First-principles data

NpK₃Sb₃Se₈ (R-3m, #166) was studied in r2SCAN+rVV10, where its mean energy of the filled antimony 5s states measured from the valence band edge equals -8.05 eV, its per-atom electron population of the occupied Sb(5p) states equals 2.3, its per-atom electron population of the occupied Se(4p) states equals 4.7 and its mean energy of the filled selenium 4p states measured from the valence band edge equals -2.27 eV.
BaSc3(BO3)4 (R32) was studied in r²SCAN, where its mean energy of the filled barium 5p states measured from the valence band edge equals -9.86 eV, its mean energy of the filled scandium 3d states measured from the valence band edge equals -3.05 eV and its mean energy of the filled boron 2p states measured from the valence band edge equals -4.20 eV.
ThICl (P2₁/m, #11) was studied in r2SCAN+rVV10, where its mean energy of the filled chlorine 3p states measured from the valence band edge equals -5.09 eV.
Tl2VCl6 (I4/mmm) was studied in r2SCAN+U+rVV10, where its mean energy of the filled chlorine 3p states measured from the valence band edge equals -2.15 eV.
Within r2SCAN+rVV10, AmAuBr₆ (C2/m, #12) is found to have a mean energy of the filled bromine 4p states measured from the valence band edge of -2.25 eV.
Within r²SCAN, TaIrIn₇O₈ (F-43m, #216) is found to have a mean energy of the filled indium 5s states measured from the valence band edge of -5.48 eV, a mean energy of the filled indium 5p states measured from the valence band edge of -4.62 eV and a mean energy of the filled iridium 5d states measured from the valence band edge of -2.97 eV.
K2Li2USe4 (C2/m) was studied in r2SCAN+rVV10, where its mean energy of the filled selenium 4p states measured from the valence band edge equals -2.33 eV.
RhAcSbO₆ (P-31c, #163) was studied in r²SCAN, where its mean energy of the filled rhodium 4d states measured from the valence band edge equals -3.13 eV, its mean energy of the filled actinium 6d states measured from the valence band edge equals -3.74 eV and its mean energy of the filled actinium 5f states measured from the valence band edge equals -3.14 eV.